Calculated properties

Crystal, Case, Functional, Remark, Hf-177 isotropic HFCC [MHz], Dipolar ¹⁷⁷Hf hyperfine coupling constant T (A∥ = a_iso + 2T) [MHz]
m-hafnia, "interstitial Ir, charge +2, spin 1/2, about Ci symmetry, nucleus: Hf with 7 O at 2.04 to 2.26 Å, 3.78 Å from the atom with the most spin, mean of 2 alike", HSE06, hardly checked against measurements for such a metal; the isotropic part lacks core polarization, -1.78, -0.08